Simulation summary

compound & space group & system & method & result \\
\hline
ZnSe$_{0.964}$O$_{0.036}$ & P6$_3$mc & random substitutional alloy & r²SCAN & mean nearest-neighbor Zn–Se bond distance 2.45 Å; mean nearest-neighbor Zn–O bond distance 2.05 Å \\
Ho$_2$Cu(SO$_4$)$_2$(TeO$_3$)$_2$(010) slab & P$\bar{1}$ & O-terminated, with O and Te beneath & r²SCAN & surface energy γ 0.36 J/m2 \\
Sr0.938Ru0.062O & Fm-3m & random alloy & r²SCAN & formation energy -2.77 eV atom⁻¹ \\
SrSn$_2$Cl$_6$·5H$_2$O & C2/c & N dopant on an O site (N$_{\mathrm{O}}$), crystallographic site 8f, atomic coordinates (0.18, 0.07, 0.32) & HSE06 & (+1/-1) thermodynamic transition level above the valence band edge 1.72 eV; (+1/-1) thermodynamic transition level below the conduction band edge 3.11 eV \\